First-principles data

At the PBE0-D3(BJ) on r²SCAN+rVV10 geometries level, the reaction La-O + HF → La-F + H-O of one molecule with one La-O bond in amorphous La2Hf2O7 network (one representative bond of length 2.4 Å between the attacked La (bound to 7 O) and the departing O (bound to 1 Hf and 2 La, at 100° and 106° to the bond)) (remark: a learned potential made the glass; the molecule falls apart with no barrier; the attacked bond doesn't fully break) shows a theoretical product-state energy gap of the cell at the Gamma point of 5.89 eV.
At the PBE0-D3(BJ) on r²SCAN+rVV10 geometries level, the reaction W-O + HF → W-F + H-O of one molecule with one W-O bond in amorphous WO3 network (W–O bond length 1.69 Å (typical site), attacked W coordination 6 O, leaving O coordination 1 W) (remark: a learned potential made the glass; its cells are open ones, with large voids; the attacked bond doesn't fully break) shows a theoretical transition-state band gap at Γ of 4.33 eV and a theoretical product-state energy gap of the cell at the Gamma point of 4.33 eV.
At the PBE0-D3(BJ) on r²SCAN+rVV10 geometries level, the reaction Sn-O + HBr → Sn-Br + H-O of one molecule with one Sn-O bond in amorphous SnO2 network (one bond selected for low ETS, r = 2.04 Å, CN(attacked Sn) = 6 O, CN(leaving O) = 3 Sn, θ(Sn–O–Sn) = 100° and 121° relative to the bond) (remark: a learned potential made the glass) shows a theoretical Eg (Γ point, unreacted cell without the molecule) of 3.02 eV.
At the PBE0-D3(BJ) on r²SCAN+rVV10 geometries level, the reaction Si-Si + H2S → Si-SH + H-Si of one molecule with one Si-Si bond in a-Si:H (10% H, H12Si108 cell) (at one 2.45 Å bond picked for a low product, with the attacked Si bonded to 1 H and 3 Si, and the leaving Si to 4 Si at angles of 109°, 119° and 122° to the bond) (remark: a learned potential made the glass) shows a theoretical Eg (Γ point, unreacted cell without the molecule) of 2.33 eV, a theoretical Γ-point band gap of the supercell in the pre-reaction complex of 2.34 eV, a theoretical transition-state band gap at Γ of 2.30 eV and a theoretical product-state energy gap of the cell at the Gamma point of 2.35 eV.
At the PBE0-D3(BJ) on r²SCAN+rVV10 geometries level, the reaction Ge-S + NH3 → Ge-NH2 + H-S of one molecule with one Ge-S bond in amorphous GeS2 network (site selected as typical, Ge–S distance 2.22 Å, first shell of 4 S for the attacked Ge and 2 Ge for the leaving S, Ge–S–Ge = 100°) (remark: a learned potential made the glass; the highest of 2 saddles) shows a theoretical transition-state band gap at Γ of 2.69 eV.
According to r²SCAN+rVV10, the reaction Si-H + HBr → Si-Br + H2 of one molecule with one Si-H bond in hydrogenated amorphous silicon carbide (SiC:H) with 42% H (modelled as Si40C44H60) (at one 1.49 Å bond picked for a low transition state, with the attacked Si bonded to 1 H and 3 C, and the leaving H to 1 Si) (remark: the glass is a bond-switching model) has a theoretical Eg (Γ point, unreacted cell without the molecule) of 2.92 eV, a theoretical Γ-point band gap of the supercell in the pre-reaction complex of 2.94 eV, a theoretical transition-state band gap at Γ of 2.64 eV and a theoretical product-state energy gap of the cell at the Gamma point of 2.91 eV.
At the PBE0-D3(BJ) on r²SCAN+rVV10 geometries level, the reaction Sr-O + NH3 → Sr-NH2 + H-O of one molecule with one Sr-O bond in amorphous SrTiO3 network (one 2.61 Å Sr–O bond selected for low product energy, attacked Sr with 8 O neighbours, leaving O with 1 Ti and 3 Sr neighbours at 87°, 104° and 159° to the bond) (remark: a learned potential made the glass; the attacked bond doesn't fully break) shows a theoretical transition-state band gap at Γ of 5.56 eV and a theoretical product-state energy gap of the cell at the Gamma point of 5.27 eV.